Simulation summary

- alpha-SrTa2O6: HSE06, on the structure from r2SCANh HSE06 electronic dielectric constant 4.19
- orthorhombic perovskite CaTiO3: HSE06, on the structure from r2SCAN+rVV10 HSE06 electronic dielectric constant 5.01; vs measured: electronic permittivity 6 (square of refractive index)
- RbKSbF5 in Cmcm: HSE06, on the structure from HSEsol HSE06 electronic dielectric constant 2.23